Calculated properties

Calculations on interstitial boron at a coherent (112) twin boundary in W [Im-3m, #229] with PBEsol on r2SCAN geometries (remark: not checked against measurements; may not be converged with the cell's size) yield a segregation energy (on the lowest site in the fault, negative if bound) of -1.626 eV. With optB88-vdW//r2SCAN+rVV10, we obtain for the reaction [C4H7O]* + MoOCl4 → Cl* + [C4H7O]MoOCl3* at a full inhibitor layer of butanal (bound by butanal → C4H7O* + ½ H2; 5.9 per nm²) on Mo (110), bare (lateral cell area: 1.54 nm²) (remark: not checked against measurements) a reaction energy (from the separated reactants to the adsorbed products) of 0.27 eV. With r2SCAN-D4//ωB97X-D3(BJ), we obtain for gas-phase negative ion formation via e⁻ + SnFBr → SnBr⁻ + F (remark: not checked against measurements) a thermochemical threshold energy at 0 K of 3.57 eV. With rev-vdW-DF2, we obtain for atomic B adsorbed on Ni/Si-terminated NiSi(111) (remark: this method missed its lab check) a formation energy (against BH3(g) and H2(g)) of -0.94 eV. With HSE06 hybrid DFT, we obtain for a freestanding 2H-phase WS2 monolayer with one S atom replaced by W under 2% in-plane biaxial compression (remark: the same atoms are lower as another defect; such sites, shapes and spins missed their lab check) a net spin moment (charge +1) of 1 μB, a net spin moment (charge 0) of 2 μB and a net spin moment (charge -1) of 3 μB. Calculations on interstitial H near the interface of amorphous HfO2 on amorphous InGaZn4O7 (1.8 Å into the amorphous HfO2 from interface 1, bonded to 1 O at charge +1, bonded to 1 Ga + 1 Zn at charge -1, Fermi level at the VBM of amorphous InGaZn4O7, against H2 molecules) with HISS (remark: one site in one model; its depth differs with its charge; not checked against measurements) yield a formation energy (charge -1) of 4.27 eV. Calculations on a Ta atom (bonded to 5 Cl, and to O of the surface) of intact adsorbed TaCl5 on amorphous SiO2 surface with OH at an areal density of 4.1 nm⁻² (adsorbed at a surface density of 0.69 × 10¹⁴ per cm²) with PBEsol ΔSCF on r2SCAN+rVV10 geometries (remark: not checked against measurements; one small patch, and a learned potential made the glass; the surface is metastable, as it has a lower form; less sure for a transition metal in a compound) yield a core-level Ta 4f7/2 binding-energy shift (relative to Ta bonded to 5 Cl in gaseous TaCl5) of -1.04 eV. Calculations on the gas-phase ion-pair formation e⁻ + GaMe2(NH2) → GaMe(NH2)⁺ + CH3⁻ + e⁻ with r2SCAN-D4//ωB97X-D3(BJ) (remark: not checked against measurements) yield a thermochemical threshold energy at 0 K of 9.53 eV. Calculations on adsorbed RhO(acac) on the rhodium (211) surface (acac: acetylacetonate) with rev-vdW-DF2 yield a net Bader charge on the adsorbate of -0.92 e, a work function change on adsorption (one adsorbate per 1.07 nm²) of -0.47 eV and a highest harmonic wavenumber of the adsorbate of 3054 cm-1. Calculations on the SiCl2 + C2H4 dissociation channel of the isolated SiCl2(C2H4) molecule with CCSD(T)//ωB97X-D3(BJ) (remark: not checked against measurements) yield a bond dissociation energy at 0 K of 0.93 eV. Calculations on the gas-phase dissociative electron attachment e⁻ + PH(OMe) → PH + OCH3⁻ with ωB97M-V//ωB97X-D3(BJ) (remark: not checked against measurements) yield a thermochemical threshold energy at 0 K of 1.91 eV. With r2SCAN meta-GGA, we obtain for an O atom (bonded to 2 In and 1 Ga; 2.78 Å from the defect) at interstitial H (charge +1; as a hydroxyl; nearest metals Zn at 2.4 Å, In at 2.6 Å, Ga at 2.7 Å, In at 3.1 Å and In at 3.1 Å) in amorphous In-Ga-Zn oxide (In:Ga:Zn = 3:1:1) (remark: such values missed their lab check; a learned potential made the glass) a quadrupole coupling C_Q of ¹⁷O of 3.58 MHz and a field-gradient asymmetry η of 0.69. With r2SCAN+rVV10, we obtain for the reaction BH3(g) → BH2* + H* (dissociative adsorption) at the two atoms of one dimer (bare Si and bare Si) on Br/Si(001)-(2×1), Br-covered everywhere but the reaction site (2.36 nm² slab cell) (remark: the saddle covers only a later part of the step) a zero-point correction to the activation barrier (from the start of the path) of -0.04 eV and a zero-point correction to the transition-state energy (relative to the separated reactants) of 0.06 eV. With rev-vdW-DF2, we obtain for the reaction CH2OH* → HCHO* + H* on Al/Rh-terminated RhAl(110) (remark: this method missed its lab check) an activation barrier from the adsorbed reactant of 0.48 eV. Calculations on the reaction SiIN(CH3)2* → SiN(CH3)2* + I* on Si-terminated tetragonal MoSi2(112) with r2SCAN+rVV10//rev-vdW-DF2 (remark: not checked against measurements) yield a reaction energy (each species adsorbed separately) of 0.01 eV. With B2GP-PLYP-D3(BJ)//ωB97X-D3(BJ), we obtain for the gas-phase electron-impact dissociative ionization Ga(GeH3)Cl2 + e⁻ → Ga(GeH3)Cl⁺ (rearranged) + Cl + 2e⁻ (remark: not checked against measurements) a thermochemical threshold energy at 0 K of 10.53 eV.